Compound  Symmetry  System  Theory  Remark  Lowest Γ-point phonon frequency excluding acoustic modes (imaginary reported as negative) [1/cm]
MgZr2O5  Cmcm, orthorhombic  -  GGA-PBEsol  -  82.09
RuPt4  Immm, orthorhombic  -  PET-OMat-S (machine-learned potential)  -  74.21
beta-Sn3N4  P63/m  -  PET-OMat-S (machine-learned potential)  -  -148.7
ordered Ga0.6Al0.4As0.8Sb0.2  Imm2, orthorhombic  -  GGA-PBE  -  51.80
ordered ZnS0.4Se0.4Te0.2  Imm2, orthorhombic  -  Stillinger-Weber (force field)  -  62.33
InGa4As4Sb  R3m  -  PET-OMat-S+D3(BJ) (machine-learned potential)  -  32.30
NbMoN2  P-6m2, hexagonal  -  PET-OMAD-S (machine-learned potential)  -  177.1
Fe3CoNi2  Pmmm, orthorhombic  -  PET-OMat-S (machine-learned potential)  -  80.14
Sc3AlIn2N6  C2/m  -  MACE-MPA-0 (machine-learned potential)  -  -192.9
ZrSnS4  Imma, orthorhombic  -  PET-OMAD-S (machine-learned potential)  -  36.16
ordered GaAs0.8Sb0.2  R3m, rhombohedral  -  MACE-MPA-0 (machine-learned potential)  -  35.52
HfMoN2  P-6m2, hexagonal  -  MACE-MPA-0 (machine-learned potential)  doubtful: it relaxed to a cell whose proportions differ from the given one's by over 8%  -70.94
ordered In0.25Ga0.25Al0.5Sb  Cm, monoclinic  -  MACE-MPA-0 (machine-learned potential)  -  43.28
NbW2Mo2  C2/m, monoclinic  -  MACE-MPA-0 (machine-learned potential)  -  135.2
BiSb3Se4Te2  Pm  -  PBE+D3(BJ)  -  37.49
platinum disulfide (PtS2)  P-3m1, trigonal  free-standing 2D crystal, 2 monolayers  PET-OMat-S+D3(BJ) (machine-learned potential)  -  32.16
Pb4SnSe4Te  R3m, rhombohedral  -  PET-OMat-S (machine-learned potential)  -  20.86
RuNiSi2  P21, monoclinic  -  GGA-PBEsol  -  144.6
HfSn2S5Se  Cm, monoclinic  -  PET-OMAD-S+D3(BJ) (machine-learned potential)  -  39.95
CdSb4  P21/c  -  PET-MAD-S 1.6 (machine-learned potential)  -  25.17
Ni3GeSi2  Pmmn, orthorhombic  -  GGA-PBE  -  110.9
ordered Ga0.4Al0.6P0.8As0.2  Cm, monoclinic  -  PET-MAD-S 1.6 (machine-learned potential)  -  92.38
ordered Mg0.8Zn0.2O  C2/m, monoclinic  -  rigid-ion Morse (force field)  -  162.2
PtCuSn2  P-3m1, trigonal  -  MACE-MPA-0 (machine-learned potential)  -  87.75